BaSrCu$_{3}$O$_{5}$ (Amm2) was studied in LDA, where its formation energy equals -1.78 eV atom⁻¹.
Within PET-OMAD-S (machine-learned potential), Mg4Cu3AgSb4 (P-43m) is found to have an isotropic shear modulus μ (Hill approximation) of 31.78 GPa, an E$_{VRH}$ of 82.24 GPa, a Γ-point frequency of the computational cell's topmost phonon branch of 231.7 cm^-1, an energy relative to the composition-weighted average of MgAgSb and MgCuSb in their F$\bar{4}$3m forms of 4.701 meV/atom, a ν$_{VRH}$ of 0.294 and a longitudinal sound velocity v$_{l}$ (polycrystalline) of 4.250 km s⁻¹.
Within PBEsol, MgLa2GeO6 (C2/m) is found to have a formation energy of -2.93 eV atom⁻¹.
Within EAM (force field), TaNi$_{5}$ (F$\bar{4}$3m) (-1.2% uniaxial strain along [111]) is found to have an atomic volume of 11.8 Å3/atom.